{"compound": "dimolybdenum carbide (Mo₂C)", "space_group": "No. 60", "system": "Hf substitutional on Mo, element-rich limits at μi = μi(pure element) or where a vacancy formation energy reaches zero, other compounds neglected", "method": "PBEsol on r2SCAN geometries", "remark": "not checked against measurements", "solution energy of Hf under Mo-rich conditions, relative to bulk Hf [eV]": -0.95, "solution energy of Hf under C-rich conditions, relative to bulk Hf [eV]": -1.26}
{"compound": "ferroelectric orthorhombic hafnium oxide", "system": "complex of an Al substitutional on Hf and a Ti substitutional on Hf, energetically preferred configuration in each charge state", "method": "hybrid DFT (HSE06)", "remark": "the pair may not be bound; the supercell may bias an open shell's anisotropy; not checked against measurements", "formation energy change ΔE_form at the VBM for defect charge -3 and a -1.5% hydrostatic change in cell volume [meV]": 66, "formation energy change ΔE_form at the VBM for defect charge -3 and a +1.5% hydrostatic change in cell volume [meV]": -73, "formation energy at -2% (001) biaxial strain relative to the unstrained crystal, charge state -3, Fermi level at the valence band maximum [meV]": -12, "formation energy at +2% (001) biaxial strain relative to the unstrained crystal, charge state -3, Fermi level at the valence band maximum [meV]": -189, "formation energy relative to the unstrained crystal at -1% strain under [100] uniaxial stress, charge -3, Fermi energy at the valence band edge [meV]": -8, "formation energy relative to the unstrained crystal at +1% strain under [100] uniaxial stress, charge -3, Fermi energy at the valence band edge [meV]": -11}
{"compound": "sapphire (alumina)", "system": "Cu interstitial defect, spin magnetic moments of 1 and 0 μB in charge states +2 and +1, respectively", "method": "DD-r2SCAN", "remark": "such values missed their lab check", "PL band width W(0 K) for electron capture by the +2 state [eV]": 0.85, "FWHM at 0 K of the luminescence from hole capture by a centre of charge +1 [eV]": 0.83}
{"compound": "a-InGaZnO₄ cooled at a rate of 3 × 10¹² K/s", "system": "H atom (neighbours Zn at 1.61 Å (which has 3 O), In at 2.02 Å (4 O); nearest O at 2.59 and 2.65 Å) at an O vacancy with one H 2.1 Å away (charge -1; as H on metal; the missing O was bonded to 2 In, 1 Ga and 1 Zn; the metals nearest to the vacant site are In at 1.3 Å, In at 2.1 Å, Ga at 2.3 Å, Zn at 2.7 Å and Ga at 3.4 Å)", "method": "HSE06 on r2SCAN geometries", "remark": "such values missed their lab check, which had only other elements; a learned potential made the glass; metals trap two of the electrons, and in HSE06 such forms are almost never as stable as charge +1", "²H C_Q [MHz]": 0.064, "η (EFG)": 0.25}